Simulation summary

* amorphous In₂O₃, O atom (bonded to 3 In; 2.83 Å from the defect) (the higher in coupling of 2 such) at interstitial H (charge +1; as a hydroxyl; nearest metals In at 2.7 Å, In at 2.8 Å, In at 3.1 Å, In at 3.2 Å and In at 3.2 Å): HSE06 on r2SCAN geometries (remark: such values missed their lab check; a learned potential made the glass; includes a lasting rearrangement of the glass; the sign means little, as η is near 1) NQCC C_Q for ¹⁷O 5.78 MHz
* amorphous In-Ga oxide (In:Ga = 3:1), O atom (bonded to 3 In at 2.01 to 2.11 Å), defect-free, quenched sample 2: r2SCAN with semicore states (remark: such values missed their lab check; a learned potential made the glass; the sign means little, as η is near 1) NQCC C_Q for ¹⁷O 4.36 MHz
* a-InGaZnO₄ cooled at a rate of 270 × 10¹² K/s, O atom (bonded to 2 In and 1 Ga; to 3 In and 1 Ga without the defect; 3.46 Å from the defect) at interstitial H (charge +1; as a hydroxyl; nearest metals Zn at 2.6 Å, Zn at 2.6 Å, Zn at 2.7 Å, In at 2.9 Å and Ga at 3.1 Å): LAK on r2SCAN geometries (remark: such values missed their lab check; a learned potential made the glass) NQCC C_Q for ¹⁷O 3.30 MHz
* amorphous In-Zn oxide (In:Zn = 1:1), O atom (bonded to 4 In; 3.33 Å from the defect) at interstitial H (charge +1; as a hydroxyl; nearest metals In at 2.6 Å, Zn at 2.6 Å, In at 2.7 Å, In at 2.9 Å and In at 3.0 Å): HSE06 on r2SCAN geometries (remark: such values missed their lab check; a learned potential made the glass; includes a lasting rearrangement of the glass) NQCC C_Q for ¹⁷O -1.60 MHz
* non-crystalline Ga-Zn oxide of metal composition Ga:Zn = 5:1, O atom (bonded to 3 Ga; 2.71 Å from the defect) at an O vacancy holding two H (charge +2; as one H on metal and a hydroxyl; the missing O was bonded to 3 Ga; nearest metals Ga at 1.8 Å, Ga at 1.9 Å, Ga at 2.2 Å, Ga at 3.4 Å and Ga at 3.7 Å): HSE06 on r2SCAN geometries (remark: such values missed their lab check; a learned potential made the glass) NQCC C_Q for ¹⁷O 5.88 MHz
* amorphous In-Ga-Zn-O (In:Ga:Zn = 10:1:1), O atom (bonded to 3 In; 3.80 Å from the defect) at an O vacancy (charge 0; the missing O was bonded to 4 In; nearest metals In at 1.9 Å, In at 2.1 Å, In at 2.3 Å, In at 2.3 Å and In at 3.4 Å): LAK on r2SCAN geometries (remark: such values missed their lab check; a learned potential made the glass) NQCC C_Q for ¹⁷O 3.61 MHz
* amorphous In-Ga-Zn oxide (In:Ga:Zn = 3:1:2), O atom (bonded to 1 In and 3 Zn; 3.20 Å from the defect) at interstitial H (charge -1; as a hydroxyl; nearest metals Zn at 2.5 Å, Ga at 2.9 Å, In at 2.9 Å, Ga at 2.9 Å and In at 3.0 Å): LAK on r2SCAN geometries (remark: such values missed their lab check; a learned potential made the glass; it may ionize in a larger cell; metals trap two of the electrons, and in HSE06 such forms are almost never as stable as charge +1) NQCC C_Q for ¹⁷O 2.79 MHz
* amorphous In-Ga-Zn-O (In:Ga:Zn = 5:1:3), O atom (bonded to 1 In, 1 Ga and 1 Zn at 1.84 to 2.12 Å), defect-free, melt-quenched sample 2: r2SCAN with semicore states (remark: such values missed their lab check; a learned potential made the glass) NQCC C_Q for ¹⁷O 4.89 MHz
* amorphous In-Ga-Zn-O (In:Ga:Zn = 1:3:2), O atom (bonded to 2 Ga and 1 Zn; 3.38 Å from the defect) at interstitial H (charge -1; as a hydroxyl; nearest metals Ga at 2.5 Å, Zn at 2.5 Å, Ga at 2.6 Å, In at 3.0 Å and Zn at 3.4 Å): DFT (r2SCAN) (remark: such values missed their lab check; a learned potential made the glass; metals trap two of the electrons, and in HSE06 such forms are almost never as stable as charge +1) NQCC C_Q for ¹⁷O -6.41 MHz, EFG tensor asymmetry 0.67
* amorphous In-Ga-Zn-O (In:Ga:Zn = 2:2:1), O atom (bonded to 2 In and 2 Ga; 3.56 Å from the defect) at interstitial H (charge +1; as a hydroxyl; nearest metals Ga at 2.4 Å, Zn at 2.5 Å, Ga at 2.5 Å, Ga at 2.8 Å and In at 2.9 Å): DFT (r2SCAN) (remark: such values missed their lab check; a learned potential made the glass; includes a lasting rearrangement of the glass) NQCC C_Q for ¹⁷O -2.10 MHz, EFG tensor asymmetry 0.25
* amorphous In-Ga-Zn-O (In:Ga:Zn = 1:1:2), O atom (bonded to 2 In, 1 Ga and 1 Zn; 3.87 Å from the defect) at an O vacancy holding one H (charge +1; as H on metal; the missing O was bonded to 3 In and 1 Zn; nearest metals Zn at 1.9 Å, In at 2.2 Å, In at 2.3 Å, In at 2.7 Å and Zn at 3.6 Å): DFT (r2SCAN) (remark: such values missed their lab check; a learned potential made the glass; includes a lasting rearrangement of the glass; the sign means little, as η is near 1) NQCC C_Q for ¹⁷O 2.52 MHz, EFG tensor asymmetry 0.92
* non-crystalline Ga-Zn oxide of metal composition Ga:Zn = 1:2, O atom (bonded to 1 Ga and 3 Zn at 1.88 to 2.07 Å), defect-free, melt-quenched sample 2: r2SCAN with semicore states (remark: such values missed their lab check; a learned potential made the glass) NQCC C_Q for ¹⁷O 3.34 MHz
* amorphous In-Ga-Zn-O (In:Ga:Zn = 4:2:3), O atom (bonded to 1 In, 1 Ga and 1 Zn; 3.31 Å from the defect) at interstitial H (charge -1; as a hydroxyl; nearest metals Zn at 2.3 Å, Ga at 2.5 Å, Zn at 2.6 Å, In at 2.8 Å and Zn at 2.9 Å): DFT (r2SCAN) (remark: such values missed their lab check; a learned potential made the glass; it may ionize in a larger cell; metals trap two of the electrons, and in HSE06 such forms are almost never as stable as charge +1; includes a lasting rearrangement of the glass) NQCC C_Q for ¹⁷O 4.89 MHz, EFG tensor asymmetry 0.77
* amorphous In-Ga-Zn-O (In:Ga:Zn = 3:2:1), O atom (bonded to 3 In and 1 Ga; 2.52 Å from the defect) at interstitial H (charge -1; as H on metal; nearest metals Ga at 1.8 Å, In at 2.0 Å, Zn at 2.4 Å, In at 2.5 Å and Ga at 2.8 Å): HSE06 on r2SCAN geometries (remark: such values missed their lab check; a learned potential made the glass; usually not the lowest form at this charge; includes a lasting rearrangement of the glass) NQCC C_Q for ¹⁷O 2.26 MHz
* amorphous In-Ga-Zn oxide (In:Ga:Zn = 4:1:1), O atom (bonded to 1 In, 1 Ga and 1 Zn at 1.89 to 2.09 Å), defect-free, quenched sample 1: HSE06 on r2SCAN geometries (remark: such values missed their lab check; a learned potential made the glass) NQCC C_Q for ¹⁷O 4.74 MHz
* amorphous In-Ga-Zn-O (In:Ga:Zn = 1:4:1), O atom (bonded to 2 Ga and 1 Zn; 2.96 Å from the defect) at an O vacancy holding two H (charge +2; as one H on metal and a hydroxyl; the missing O was bonded to 1 In and 2 Ga; nearest metals Ga at 1.6 Å, Ga at 2.0 Å, In at 2.6 Å, Ga at 3.2 Å and Ga at 3.3 Å): DFT (r2SCAN) (remark: such values missed their lab check; a learned potential made the glass) NQCC C_Q for ¹⁷O -4.66 MHz, EFG tensor asymmetry 0.52